Simulation summary

Within r²SCAN, the (110) surface of B2 LuAu (Pm-3m) (20.0 Å film) (remark: doubtful: it includes the strain energy of another functional's geometry) is found to have a specific surface energy of 1.17 J m⁻². The (001) facet of TiTa2C3 (Immm, no. 71) (18.8 Å film) was studied in PET-MAD-S 1.6 (machine-learned potential), where its specific surface energy equals 3.88 J m⁻². The (11-20) facet of Na9Ba (P-6m2, no. 187) (5.8 Å film) was studied in WC (remark: doubtful: it includes the strain energy of another functional's geometry), where its specific surface energy equals 0.35 J m⁻². The (001) facet of monoclinic HfO2 (5.2 Å film) was studied in GGA-PBE, where its specific surface energy equals 1.17 J m⁻². The (010) facet of Al2Ga3AsSb4 (Cm, no. 8) (8.6 Å film) was studied in GGA-PBEsol, where its specific surface energy equals 0.58 J m⁻². The (11-20) surface of SrZn2Sb2 (P-3m1) (6.7 Å film) was studied in r²SCAN (remark: doubtful: it includes the strain energy of another functional's geometry), where its specific surface energy equals 0.51 J m⁻². Within GGA-PBE, the (101) facet of CuO (P42/mmc, no. 131) (10.3 Å film) is found to have a specific surface energy of 0.60 J m⁻². The (110) facet of ordered LiMg0.5Cd0.5 (Fm-3m, no. 225) (7.1 Å film) was studied in PET-MAD-S 1.6 (machine-learned potential), where its specific surface energy equals 0.71 J m⁻². The (001) facet of ordered In0.5Ga0.5Bi (P42/nmc, no. 137) (14.8 Å film) was studied in rSCAN (remark: doubtful: it includes the strain energy of another functional's geometry), where its specific surface energy equals 0.12 J m⁻². Within MS2, the (0001) facet of hcp Cu (10.3 Å film) (remark: doubtful: it includes the strain energy of another functional's geometry) is found to have a specific surface energy of 1.71 J m⁻². As measured, Cu (Fm-3m) has a mean surface energy of 1.65 J/m². The (100) facet of NiPtGe (Pmmn, no. 59) (7.0 Å film) was studied in GGA-PBE (remark: doubtful: it includes the strain energy of another functional's geometry), where its specific surface energy equals 1.12 J m⁻². The (110) surface of Cd3SSe2 (Cmc21) (8.5 Å film) was studied in GGA-PBE, where its specific surface energy equals 0.25 J m⁻². Within LDA, the (11-20) facet of AlGaNP (P3m1, no. 156) (5.3 Å film) (remark: doubtful: it includes the strain energy of another functional's geometry) is found to have a specific surface energy of 0.89 J m⁻². Within r²SCAN, the (100) surface of Zr4AgCu (C2/m) (22.7 Å film) (remark: doubtful: it includes the strain energy of another functional's geometry) is found to have a specific surface energy of 2.31 J m⁻². The (001) surface of θ-Al2O3 (C2/m) (10.9 Å film) was studied in rigid-ion Morse (force field), where its specific surface energy equals 2.45 J m⁻². In experiments on Al2O3 (phase not stated), the mean surface energy is 0.905 J/m² (polycrystal). Within GGA-PBE, the (010) facet of ZrHf2CN2 (Imm2, no. 44) (4.6 Å film) is found to have a specific surface energy of 1.65 J m⁻². Within GGA-PBE, the (100) facet of Ni2SrGe2 (I4/mmm, no. 139) (4.2 Å film) is found to have a specific surface energy of 0.95 J m⁻². Within SevenNet-0 (machine-learned potential), the (100) facet of TiHfN (Cmmm, no. 65) (3.5 Å film) is found to have a specific surface energy of 1.71 J m⁻². The (100) surface of D023 ZrAl3 (I4/mmm) (6.0 Å film) was studied in GGA-PBEsol, where its specific surface energy equals 1.88 J m⁻². The (11-20) facet of LuF3 (P-3m1, no. 164) (5.8 Å film) was studied in PET-OMat-S (machine-learned potential), where its specific surface energy equals 0.49 J m⁻². The (001) facet of simple cubic Ge (10.8 Å film) was studied in LDA, where its specific surface energy equals 0.58 J m⁻². As measured, Ge (Fd-3m) has a surface energy of 1.06 J/m² ({111} implied). The (10-10) facet of Cu2AgNi (P-3m1, no. 164) (9.2 Å film) was studied in LDA (remark: doubtful: it includes the strain energy of another functional's geometry), where its specific surface energy equals 1.59 J m⁻². The (11-20) facet of InAg (P3m1, no. 156) (9.4 Å film) was studied in PET-OMAD-S (machine-learned potential), where its specific surface energy equals 0.54 J m⁻². The (100) facet of AuCoSi2 (Pmn21, no. 31) (3.5 Å film) was studied in r2SCAN+rVV10, where its specific surface energy equals 1.45 J m⁻². Within GGA-PBEsol, the (110) facet of xenotime YPO4 (I41/amd, no. 141) (12.2 Å film) is found to have a specific surface energy of 0.95 J m⁻². The (11-20) surface of In2BPSb2 (P3m1) (8.4 Å film) was studied in PBE+D3(BJ) (remark: doubtful: it includes the strain energy of another functional's geometry), where its specific surface energy equals 0.48 J m⁻². Within GGA-PBEsol, the (111) facet of fluorite CaF2 (6.2 Å film) is found to have a specific surface energy of 0.41 J m⁻². Experimentally, it has a surface energy of 0.45 J/m² (fluorite, single crystal, (111) face, cleavage). The (100) facet of CsCNS (Pnma, no. 62) (12.3 Å film) was studied in r2SCAN+D3(BJ)-ATM, where its specific surface energy equals 0.19 J m⁻². Within optB88-vdW, the (110) facet of HgY (Pm-3m, no. 221) (10.4 Å film) (remark: doubtful: it includes the strain energy of another functional's geometry) is found to have a specific surface energy of 1.06 J m⁻². Within LDA, the (010) facet of Al2GaIn2As5 (Cm, no. 8) (8.3 Å film) (remark: doubtful: it includes the strain energy of another functional's geometry) is found to have a specific surface energy of 0.77 J m⁻². The (110) facet of Au (10.1 Å film) was studied in GGA-PBE (remark: doubtful: it includes the strain energy of another functional's geometry), where its specific surface energy equals 0.86 J m⁻². In experiments on Au (Fm-3m), the mean surface energy is 1.4 J/m² (solid-vapor). The (100) facet of ordered Hf0.5Ti0.5O2 (I-4m2, no. 119) (3.9 Å film) was studied in PET-OMat-S (machine-learned potential), where its specific surface energy equals 0.63 J m⁻².